Computed values

Calculations on LiZn (Pm-3m, No. 221) with revPBE yield a density of states N(E) averaged over approximately E_F ± 0.2 eV of 0.306 states/eV per atom and a mean Fermi speed of 10.88 10⁵ m/s. Calculations on TiNbN2 (C2/m, No. 12) (+1.5% uniaxial strain parallel to [010]) with DFT-PBEsol yield a density of states N(E) averaged over approximately E_F ± 0.2 eV of 0.403 states/eV per atom, a strain energy per atom of 2.652 meV per atom and an applied uniaxial stress (σ > 0 for tension) of 5.858 GPa. Calculations on Ta4NbC5 (R-3m, No. 166) with TPSS yield a density of states N(E) averaged over approximately E_F ± 0.2 eV of 0.349 states/eV per atom. With DFT-r2SCAN, we obtain for V2TaCrC4 (C2/m) a density of states N(E) averaged over approximately E_F ± 0.2 eV of 0.316 states/eV per atom, a spin polarisation in the vicinity of the Fermi level of -36.19 % and a maximum atom-resolved spin moment of 1.902 μB. Calculations on LiAc4HgGe2 (R-3m, No. 166) (+2% uniaxial strain parallel to [0001]) with rev-vdW-DF2 yield a density of states N(E) averaged over approximately E_F ± 0.2 eV of 0.987 states/eV per atom. With DFT-PBEsol, we obtain for SnCd2Se2Te (P-3m1, No. 164) a density of states N(E) averaged over approximately E_F ± 0.2 eV of 0.132 states/eV per atom. Calculations on VHI (P63/mmc, No. 194) (pressure: 2 GPa) with DFT-r2SCAN yield a density of states N(E) averaged over approximately E_F ± 0.2 eV of 0.818 states/eV per atom, a spin polarisation in the vicinity of the Fermi level of 100 % and a maximum atom-resolved spin moment of 2.602 μB. With DFT-r2SCAN, we obtain for RuCuAl2 (P4/mmm, No. 123) a density of states N(E) averaged over approximately E_F ± 0.2 eV of 0.280 states/eV per atom and a mean Fermi speed of 6.971 10⁵ m/s. Calculations on Ta2TiVC4 (P2/m, No. 10) ((001) plane strained biaxially by +3%, remaining dimensions unchanged) with DFT-PBEsol yield a density of states N(E) averaged over approximately E_F ± 0.2 eV of 0.431 states/eV per atom, a strain energy per atom of 39.64 meV per atom and a mean in-plane stress (negative in compression) of 19.81 GPa. Calculations on GeSi3C3Sn (Pm, No. 6) (biaxially strained by -0.8% in the (010) plane) with WC yield a density of states N(E) averaged over approximately E_F ± 0.2 eV of 0.083 states/eV per atom. Calculations on V3MoO6 (R3) with r2SCAN+rVV10 (remark: doubtful) yield a density of states N(E) averaged over approximately E_F ± 0.2 eV of 0.410 states/eV per atom, a spin polarisation in the vicinity of the Fermi level of 86.00 % and a maximum atom-resolved spin moment of 1.626 μB. With DFT-PBEsol, we obtain for Sr2ZrRuO6 (P4/mmm, No. 123) a density of states N(E) averaged over approximately E_F ± 0.2 eV of 0.268 states/eV per atom, a spin polarisation in the vicinity of the Fermi level of -47.02 % and a maximum atom-resolved spin moment of 1.376 μB. Calculations on TiAlAs (Fdd2, No. 43) (biaxially strained by +3.6% in the (001) plane) with optB88-vdW yield a density of states N(E) averaged over approximately E_F ± 0.2 eV of 0.389 states/eV per atom, a strain energy per atom of 34.73 meV per atom and a mean in-plane stress (negative in compression) of 8.944 GPa. With DFT-PBEsol, we obtain for MnFe2Co (Cmmm, No. 65) (biaxially strained by +3% in the (100) plane) a density of states N(E) averaged over approximately E_F ± 0.2 eV of 1.145 states/eV per atom, a mean Fermi speed of 2.547 10⁵ m/s, a spin polarisation in the vicinity of the Fermi level of 13.89 %, a maximum atom-resolved spin moment of 2.413 μB and a mean in-plane stress (negative in compression) of 8.466 GPa. Calculations on VAlO3 (R32, No. 155) with DFT-PBEsol (remark: doubtful: the average over energy may be far from the value at the Fermi level itself, and can even change the other way) yield a density of states N(E) averaged over approximately E_F ± 0.2 eV of 0.496 states/eV per atom. With DFT-PBEsol, we obtain for InCu3O2 (R-3m, No. 166) a density of states N(E) averaged over approximately E_F ± 0.2 eV of 0.078 states/eV per atom. With DFT (LDA), we obtain for PtSTe (P3m1) (at 1 GPa) a density of states N(E) averaged over approximately E_F ± 0.2 eV of 0.275 states/eV per atom and a mean Fermi speed of 4.720 10⁵ m/s. With revPBE, we obtain for CdMnO2 (R-3m, No. 166) (remark: not the ground state; doubtful) a density of states N(E) averaged over approximately E_F ± 0.2 eV of 0.153 states/eV per atom and a spin polarisation in the vicinity of the Fermi level of 84.83 %. With DFT-PBEsol, we obtain for CoNi3B2 (Fmm2, No. 42) (biaxially strained by +1.5% in the (001) plane) a density of states N(E) averaged over approximately E_F ± 0.2 eV of 0.712 states/eV per atom, a spin polarisation in the vicinity of the Fermi level of -15.77 % and a maximum atom-resolved spin moment of 0.771 μB. With SCAN, we obtain for LuNi2Si2 (I4/mmm, No. 139) (at the lattice parameters of LuPt2Si2) a density of states N(E) averaged over approximately E_F ± 0.2 eV of 0.605 states/eV per atom. With DFT-PBEsol, we obtain for bcc Pb a density of states N(E) averaged over approximately E_F ± 0.2 eV of 0.582 states/eV per atom and a mean Fermi speed of 13.29 10⁵ m/s. Calculations on Ta4VN5 (P-6m2, No. 187) ((0001) plane strained biaxially by +1.6%, remaining dimensions unchanged) with DFT-PBEsol yield a density of states N(E) averaged over approximately E_F ± 0.2 eV of 0.079 states/eV per atom, a strain energy per atom of 13.37 meV per atom and a mean in-plane stress (negative in compression) of 12.84 GPa. With DFT-r2SCAN, we obtain for Sr2RuNbO6 (I4/m, No. 87) (biaxially strained by -1.5% in the (001) plane) a density of states N(E) averaged over approximately E_F ± 0.2 eV of 0.258 states/eV per atom, a spin polarisation in the vicinity of the Fermi level of -99.58 % and a maximum atom-resolved spin moment of 0.613 μB. Calculations on Ta3Ru2 (P4/mmm, No. 123) (biaxially strained by -0.5% in the (100) plane) with DFT-PBEsol yield a density of states N(E) averaged over approximately E_F ± 0.2 eV of 0.944 states/eV per atom, a strain energy per atom of 0.019 meV per atom and a mean in-plane stress (negative in compression) of 0.065 GPa.